Computed values

the Be–Zr pair (neutral atoms, isolated) (spin-polarized (unrestricted), lowest state found) was studied in scalar-relativistic r²SCAN, where its net number of unpaired spins at a separation of 0.9 Å equals 0.00, its net number of unpaired spins at a separation of 1 Å equals 0.00, its net number of unpaired spins at a separation of 1.1 Å equals 0.00, its net number of unpaired spins at a separation of 1.2 Å equals 0.00, its net number of unpaired spins at a separation of 1.3 Å equals 0.00 and its net number of unpaired spins at a separation of 1.4 Å equals 0.00.

Within scalar-relativistic r²SCAN, an isolated pair of neutral B and Tl atoms (lowest electronic state found) is found to have a ΔE from the lowest to the next-lowest electronic configuration found at R = 0.5 Å of 0.79 eV and a ΔE from the lowest to the next-lowest electronic configuration found at R = 2 Å of 0.62 eV.

the gas-phase ion-pair formation e⁻ + WCl5(NHMe2) → WCl5⁻ + HNMe2⁺ + e⁻ was studied in ωB97M-V//ωB97X-D3(BJ) (remark: not checked against measurements), where its thermochemical reaction threshold ΔE(0 K) equals 5.98 eV.

Within PBEsol on rescaled r²SCAN geometries, a free-standing 0.75 nm diameter [111] nanowire of PtAl (P213) (26 atoms per repeat, as Al13Pt13, 300 K, current along the wire) (remark: not checked against measurements; partly reconstructed from the ideal cut; very sensitive to the Fermi level) is found to have a ballistic conductance G_b of 1.99 G₀, a G_ballistic/A of 0.346 ×10¹⁵ S/m², a conductance per unit cross section relative to bulk in the ballistic limit of 1.66 and a conductivity ratio σ/σ_bulk assuming equal, constant relaxation times of 0.999.

the gas-phase reaction WCl3 → WCl2 + Cl was studied in ωB97M(2)//PBE0-D3(BJ) (remark: a ground state's spin is unsure), where its BDE at 298 K equals 429.0 kJ/mol.

Within r²SCAN-D4//PBE0-D3(BJ), the gas-phase reaction SiBr4 → SiBr3 + Br is found to have an enthalpy change for the reaction at 298 K of 351.8 kJ/mol.

Within RPBE//rev-vdW-DF2, the surface reaction O2(ad) → 2 O(ad) on Ru(10-15) with coadsorbed C2H5 (5.9 nm⁻²) (1.35 nm² surface supercell) (remark: it may split as it lands; the layer has a lower arrangement that the search missed; the layer rearranges into a higher form than its reference, and a lower one may exist; the search may have missed a lower arrangement of the layer) is found to have an activation barrier relative to the adsorbed reactant of 0.25 eV.

the aqueous half-reaction [MoO3Cl]⁻ + H2O + e⁻ ⇌ [MoO2Cl(OH)2]²⁻ was studied in r²SCAN-D4/SMD//B3LYP-D4 with 12 explicit outer waters (remark: the method's mean absolute error on like measurements is 0.30 V), where its standard redox potential (vs. SHE) equals -0.59 V.

8L MoSe2 (AbA BcB CaC AbA BcB CaC AbA BcB stacking) (stacking order: bottom → top, anions: uppercase) was studied in r²SCAN+rVV10 (remark: not checked against measurements), where its electrostatic potential offset of layer 5 relative to layer 4 (averaged over each layer's atoms, layers labelled from the bottom) equals -50.0 mV, its electron transfer into layer 5 from the underlying layer 4 equals 1.52 ×10¹² cm⁻², its electrostatic potential offset of layer 6 relative to layer 5 (averaged over each layer's atoms, layers labelled from the bottom) equals -50.0 mV, its electron transfer into layer 6 from the underlying layer 5 equals 1.52 ×10¹² cm⁻², its electrostatic potential offset of layer 7 relative to layer 6 (averaged over each layer's atoms, layers labelled from the bottom) equals -50.0 mV and its electron transfer into layer 7 from the underlying layer 6 equals 1.51 ×10¹² cm⁻².

Within rev-vdW-DF2, a single Ti atom adsorbed on free-standing pentagonal PdS2 monolayer (remark: not checked against measurements) is found to have an E_f (q = 0) vs. hcp Ti of -1.17 eV.

Within rev-vdW-DF2 on r²SCAN+rVV10 geometries, one Xe atom in glassy SiO2 (bottleneck geometry for a single cell: centre to nearest atom of the empty glass 2.06 Å, ring composition 8 Si and 8 O, shortest guest–glass separation Xe···O 2.79 Å) (remark: not checked against measurements; a learned potential made the glass) is found to have a permeation barrier (highest point on the lowest-barrier path through the glass, relative to the free gas) of 2.51 eV and an overall diffusion barrier along the optimal minimum-energy path (MEP) through the glass, referenced to the lowest-energy site of 2.73 eV.

Within ωB97M-V//ωB97X-D3(BJ), the gas-phase dissociation GaMe3(OMe2)⁻ (in loosely held pieces) → GaMe2(OMe2) + CH3⁻ (remark: not checked against measurements; the ion is at best metastable; a dipole-bound anion wouldn't show in this basis) is found to have a 0 K dissociation energy of 2.75 eV.

Within RPBE, the Ti_Ir defect in fcc iridium (remark: the same calculation in PBEsol missed its lab check) is found to have an isotropic elastic dipole (positive for lattice expansion) of 0.9 eV.

the decomposition of chemisorbed or physisorbed CH3N(CH3)CH2C(CH3)O to surface-bound CH3CCH2N(CH3)CH3 and O on Al/Ni-terminated NiAl(110) was studied in harmonic transition-state theory on RPBE//rev-vdW-DF2, where its log10 of the site-normalized backward rate constant in s⁻¹ at unit coverages, 300 °C equals 6.9 and its log10 γ at 300 °C, γ = reaction probability per gas-surface collision equals -13.6.

Within B3LYP-D4/C-PCM with no outer waters, the uncharged aqueous species [WOF3(OH)(H2O)] (distorted octahedral coordination, spin singlet) is found to have a shortest W–F bond distance of 1.898 Å, a longest W–F bond length of 1.914 Å, a W–O distance (terminal oxo) of 1.700 Å, a W–O distance to the hydroxido ligand of 1.872 Å and a W–OH2 bond length of 2.337 Å.

gaseous ZrCl(NMe2)2 (name: chlorobis(dimethylamido)zirconium) was studied in B2GP-PLYP-D3(BJ)//ωB97X-D3(BJ) (remark: not checked against measurements), where its ionisation energy (vertical) equals 5.91 eV, its adiabatic ionization energy (AIE) equals 5.86 eV, its electron affinity (vertical) equals 0.36 eV, its EA_ad equals 0.41 eV and its anion VDE equals 0.49 eV.